With PBE+U, we obtain for CoVOF5 (P31) an enthalpy of formation of -2.60 eV/atom.
Calculations on NbSi₄V₂W (Pmm2, no. 25) with PBEsol yield an enthalpy of formation of -0.32 eV/atom.
With MACE-MPA-0 (machine-learned potential), we obtain for Sn2GeSiO8 (I-4) an enthalpy of formation of -1.94 eV/atom.
With r²SCAN, we obtain for PdMg2Zn (P4/mmm) (remark: doubtful: it includes the strain energy of another functional's geometry) an enthalpy of formation of -0.43 eV/atom.
With SevenNet-0 (machine-learned potential), we obtain for GaZnInO4 (R3m) an enthalpy of formation of -1.68 eV/atom.
With r²SCAN, we obtain for cubic lead zirconate an enthalpy of formation of -2.66 eV/atom.
Calculations on C₂GePb₃ (Cm, no. 8) with PBEsol yield an enthalpy of formation of 1.18 eV/atom.
Calculations on H₄K₃Na (Pmmm, no. 47) with PBE yield an enthalpy of formation of -0.17 eV/atom.
Calculations on MgNb₂ (P6₃/mmc, no. 194) with PW91 yield an enthalpy of formation of 0.32 eV/atom.
Calculations on YAl5N6 (P3m1) with LDA (remark: doubtful: it includes the strain energy of another functional's geometry) yield an enthalpy of formation of -1.61 eV/atom.
Calculations on BiPbScTe₄ (I4̄m2, no. 119) with AM05 (remark: doubtful: it includes the strain energy of another functional's geometry) yield an enthalpy of formation of -0.46 eV/atom.
Calculations on Gd3AsO7 (C2221) with PBE+U yield an enthalpy of formation of -3.25 eV/atom.
With MACE-MPA-0 (machine-learned potential), we obtain for AlAsGa₂InP₃ (Cm, no. 8) an enthalpy of formation of -0.40 eV/atom.
With PET-OMAD-S (machine-learned potential), we obtain for AsB₄N₃ (P3m1, no. 156) an enthalpy of formation of -0.49 eV/atom.
With MACE-MPA-0 (machine-learned potential), we obtain for Ni₃Ru₂Si₈Ta₂ (R3m, no. 160) an enthalpy of formation of -0.29 eV/atom.
With SevenNet-0 (machine-learned potential), we obtain for HfTaTiO6 (Imm2) an enthalpy of formation of -2.98 eV/atom.
Calculations on AgCl₂Na (R3m, no. 160) with r2SCAN+D3(BJ) (remark: doubtful: it includes the strain energy of another functional's geometry) yield an enthalpy of formation of -1.29 eV/atom.
With WC, we obtain for Nb6SiAs (Pm-3) (remark: doubtful: it includes the strain energy of another functional's geometry) an enthalpy of formation of -0.39 eV/atom.
With PET-OMat-S (machine-learned potential), we obtain for Ge₃N₈Si₃ (Pm, no. 6) an enthalpy of formation of -0.60 eV/atom.
With PBEsol, we obtain for CoFe₆Ni₂Pd (P4mm, no. 99) an enthalpy of formation of 0.03 eV/atom.
With vdW-DF-cx, we obtain for Mg2PI (R3m) an enthalpy of formation of -0.75 eV/atom.
With PET-OMat-S+D3(BJ) (machine-learned potential), we obtain for InGaAs2 (P3m1) an enthalpy of formation of -0.20 eV/atom.
With SevenNet-l3i5 (machine-learned potential), we obtain for AlH₂ScTe₂ (Pmm2, no. 25) an enthalpy of formation of -0.36 eV/atom.
Calculations on AsCoCs₂I (Ima2, no. 46) with LDA yield an enthalpy of formation of -0.54 eV/atom.